DFT results

orthorhombic BeBr2 (space group Ibam)
functional: HSE06@PBE
computed largest energy gap near the Fermi level: 6.515 eV
computed E_LUMO − E_HOMO: 6.515 eV